Computed values

A substitutional Zr impurity at the Hf site (Zr_Hf) in Hf4Mn (space group I4/m) (1 in 20) was studied in GGA-PBEsol, where its substitution energy equals 0.0 eV.
The (110) facet of MoMn2Ga (space group Fm-3m) (8.2 Å film) was studied in r²SCAN (remark: doubtful), where its magnetic moment equals 1.5 μB/atom.
Within HSE, the (0001) facet of D019 MoIr3 (6.6 Å film) is found to have a density of states within about 0.2 eV of the Fermi level of 0.427 states/eV per atom.
A substitutional Au impurity at the Ir site (Au_Ir) in RuIr2Si2 (space group P-3m1) (1 in 12) was studied in PET-MAD-S 1.6 (machine-learned potential), where its substitution energy equals 0.7 eV.
The neutral Kr interstitial (Kr_i) in UV2O6 (space group P-31m) (27-atom cell) was studied in HSE (remark: doubtful), where its net spin moment of the cell equals 10 μB and its largest spin moment on one atom equals 1.754 μB.
Within r²SCAN, a substitutional Zr impurity at the Ta site (Zr_Ta) (site 2 of 2) in BiTaO4 (space group P-1) (1 in 4) is found to have a net spin moment of the cell of 1 μB and a largest spin moment on one atom of 0.210 μB.
Within SevenNet-l3i5 (machine-learned potential), Cs4SeSO6 (space group P3m1) is found to have a transverse speed of sound in a polycrystal of 1.061 km/s and an elastic Debye temperature of 121.8 K.
Mg3Si2 (space group P4_32_12) was studied in HSE, where its calculated band gap equals 0.0 eV.
Within r2SCAN+D3(BJ)-ATM, Hf4SSe6Te (space group Cm) is found to have a volume of 26 Å³/atom.
A neutral H interstitial in Li2CaHfF8 (space group I-4) (24-atom cell, from the pure elements) was studied in r²SCAN, where its formation energy equals 2.7 eV.
Within optB88-vdW, a substitutional Na impurity at the Zr site (Na_Zr) in HfZr2NbN4 (space group P4/mmm) (1 in 8) (remark: doubtful: it includes the strain energy of another functional's geometry) is found to have a substitution energy of 2.2 eV.
A neutral Te vacancy (V_Te) (site 5 of 8) in Sn2BiSb3Te8 (space group Cm) (42-atom cell) was studied in B3PW91, where its calculated widest gap near the Fermi level equals 0.597 eV and its calculated gap between filled and empty levels equals 0.597 eV.
Within r²SCAN, Zn3Tl2Se6 (space group R3) is found to have a volume of 26 Å³/atom.
The (010) facet of Ca2GaAl2 (space group C2/m) (4.5 Å film) was studied in GGA-PBEsol, where its calculated band gap equals 0.0 eV.
A neutral S-on-Te antisite in In2STe2 (space group Cm) (35-atom cell, from the pure elements) was studied in HSE, where its formation energy equals -0.3 eV.
Within OFR2, a neutral Sn interstitial in Sn4Bi2P (space group R-3m) (28-atom cell) is found to have a density of states within about 0.4 eV of the Fermi level of 0.402 states/eV per atom.
V4W5 (space group I4/mmm) was studied in GGA-PBEsol, where its bulk modulus equals 267 GPa.
Within AM05, a substitutional Hg impurity at the Ag site (Hg_Ag) in Ag3AsO4 (space group P-43n) (16.7% Hg) is found to have a density of states within about 0.4 eV of the Fermi level of 0.118 states/eV per atom.
Within HSE, SnSiGe4C2 (space group Pm) (remark: doubtful) is found to have a density of states within about 0.4 eV of the Fermi level of 0.215 states/eV per atom.
Within GGA-PBEsol, the (001) facet of Zr2NiGe2 (space group C2/m) (8.5 Å film) is found to have a density of states within about 0.2 eV of the Fermi level of 0.996 states/eV per atom.
Within GGA-PBEsol, Be4Si3CN8 (space group C2) is found to have a formation energy of -1.1 eV/atom.
Within GGA-PBEsol, a (100) film of Fe2Pd3Ni (about 12 Å thick ({112} on the underlying tetragonal axes), with Ru for the outermost Fe) is found to have a mean distance to the nearest neighbour of 2.568 Å, a height between the outermost atoms of 10.48 Å and a distance from a replaced site to the nearest atom of the rest of the film of 2.491 Å.
Within DD-RSH-CAM, a neutral Nb vacancy in NaBa3NbO6 (space group R-3c) (44-atom cell) is found to have a calculated gap between filled and empty levels of 2.293 eV, a net spin moment of the cell of 5 μB and a largest spin moment on one atom of 0.829 μB.
A neutral Pd-on-Sc antisite (Pd_Sc) in ScPtPd2 (space group P4/mmm) (32-atom cell) was studied in r²SCAN, where its mean outward shift of the defect site's first shell of neighbours equals -0.015 Å and its largest shift of a host atom equals 0.015 Å.